First-principles data

PBEsol+DMFT gives Co2 Ge1 V1 (space group Fm-3m) a largest lasting moment of a d shell in the paramagnet of 0.560 μB, a largest instantaneous moment of a d shell of 1.849 μB and a mass enhancement of the quasiparticles of 1.887.

PBEsol+DMFT predicts that IrCo4 (space group C2/m) (-1.6% uniaxial strain along [100]) has a largest lasting moment of a d shell in the paramagnet of 0.606 μB, a largest instantaneous moment of a d shell of 1.579 μB and a mass enhancement of the quasiparticles of 1.857.

PBEsol+DMFT gives Ba1 O6 P1 Rh1 (space group P-31c) a largest lasting moment of a d shell in the paramagnet of 1.277 μB and a largest instantaneous moment of a d shell of 1.809 μB.

PBEsol+DMFT predicts that C4H24Cl2N8NiO8Se4 (space group P-1) has a largest lasting moment of a d shell in the paramagnet of 1.836 μB and a largest instantaneous moment of a d shell of 1.884 μB.

PBEsol+DMFT predicts that Ag1 Ni4 Sn1 (space group F-43m) has a largest lasting moment of a d shell in the paramagnet of 0.173 μB, a largest instantaneous moment of a d shell of 0.999 μB and a mass enhancement of the quasiparticles of 1.768.

PBEsol+DMFT predicts that Fe1 Hf2 N1 (space group P63/mmc) has a largest lasting moment of a d shell in the paramagnet of 0.791 μB, a largest instantaneous moment of a d shell of 1.925 μB and a mass enhancement of the quasiparticles of 2.156.

PBEsol+DMFT gives Co2 Fe2 Si1 (space group R-3m) (same cell size and shape as Fe2Co2Al) a largest lasting moment of a d shell in the paramagnet of 2.076 μB and a largest instantaneous moment of a d shell of 2.454 μB.

PBEsol+DMFT predicts that Ni2 S4 Si1 (space group Fd-3m) (remark: doubtful: the run may have ended in a false, metastable or unconverged electronic or spin state) has a largest lasting moment of a d shell in the paramagnet of 0.805 μB, a largest instantaneous moment of a d shell of 1.254 μB and a mass enhancement of the quasiparticles of 2.911.

PBEsol+DMFT gives 1T-TiTe2 (space group P-3m1) (+0.5% uniaxial strain along [11-20]) a largest lasting moment of a d shell in the paramagnet of 0.111 μB, a largest instantaneous moment of a d shell of 1.545 μB and a mass enhancement of the quasiparticles of 1.149.

PBEsol+DMFT gives W2Mo2CrN5 (space group P3m1) a largest lasting moment of a d shell in the paramagnet of 1.964 μB, a largest instantaneous moment of a d shell of 2.687 μB and a mass enhancement of the quasiparticles of 1.965.

PBEsol+DMFT predicts that Ag6 Al1 Co1 (space group P4/mmm) has a largest lasting moment of a d shell in the paramagnet of 1.810 μB and a largest instantaneous moment of a d shell of 1.919 μB.

PBEsol+DMFT predicts that Mn2S3 (space group R-3c) (at 1.5 GPa) has a largest lasting moment of a d shell in the paramagnet of 1.967 μB and a largest instantaneous moment of a d shell of 2.591 μB.

PBEsol+DMFT gives As1 O2 Ti3 (space group P-3m1) a largest lasting moment of a d shell in the paramagnet of 0.297 μB, a largest instantaneous moment of a d shell of 1.589 μB and a mass enhancement of the quasiparticles of 1.374.

PBEsol+DMFT predicts that Ga3 V2 (space group P-1) has a largest lasting moment of a d shell in the paramagnet of 0.197 μB, a largest instantaneous moment of a d shell of 1.900 μB and a mass enhancement of the quasiparticles of 1.276.

PBEsol+DMFT predicts that FeSi4O4 (space group Cmmm) has a largest lasting moment of a d shell in the paramagnet of 2.470 μB and a largest instantaneous moment of a d shell of 2.711 μB.

PBEsol+DMFT predicts that TaMnIr2 (space group Pmmm) (-0.75% biaxial strain in the (001) plane) (remark: not the ground state) has a largest lasting moment of a d shell in the paramagnet of 2.085 μB and a largest instantaneous moment of a d shell of 2.715 μB.